{"formula": "B1 Ir1 Ni2", "sg": "Cmcm", "xc": "DFT-r2SCAN", "sizes of spin moments (with spin-orbit coupling, Ni) [μB]": 0.19, "sizes of spin moments (with spin-orbit coupling, Ir) [μB]": 0.15, "net spin moment (with spin-orbit coupling) [μB per formula unit]": 0.52}
{"formula": "Yb5O4(SeO3)2Cl3", "sg": "C2/m", "xc": "DFT-r2SCAN", "sizes of spin moments (with spin-orbit coupling, Yb) [μB]": 0.84}
{"formula": "Mo1 Ni2 Pt9", "sg": "P4/mmm", "xc": "DFT-r2SCAN", "sizes of spin moments (with spin-orbit coupling, Mo) [μB]": 0.47, "sizes of spin moments (with spin-orbit coupling, Ni) [μB]": 1.15, "net spin moment (with spin-orbit coupling) [μB per formula unit]": 4.29}
{"formula": "TlNpO2(CO3)", "sg": "P63/mmc", "xc": "DFT-r2SCAN", "sizes of spin moments (with spin-orbit coupling, Np) [μB]": 1.49}
{"formula": "Al2 Cu1 Ir2 Mn1 V2", "sg": "P-4m2", "xc": "DFT-r2SCAN", "sizes of spin moments (with spin-orbit coupling, Mn) [μB]": 3.22}
{"formula": "Fe1 Hf1 Mg1 Sc1", "sg": "P4mm", "xc": "DFT-r2SCAN", "sizes of spin moments (with spin-orbit coupling, Sc) [μB]": 0.19, "sizes of spin moments (with spin-orbit coupling, Hf) [μB]": 0.20, "sizes of spin moments (with spin-orbit coupling, Fe) [μB]": 1.65, "net spin moment (with spin-orbit coupling) [μB per formula unit]": 0.95}
{"formula": "Cr2 Mn1 O8 W1", "sg": "Cmmm", "xc": "r²SCAN+U", "sizes of spin moments (with spin-orbit coupling, Mn) [μB]": 2.62, "sizes of spin moments (with spin-orbit coupling, Cr) [μB]": 2.31}
{"formula": "Cs3 Ir1 Li1 O4", "sg": "C2/c", "xc": "DFT-r2SCAN", "sizes of spin moments (with spin-orbit coupling, Ir) [μB]": 1.13, "sizes of spin moments (with spin-orbit coupling, O) [μB]": 0.26}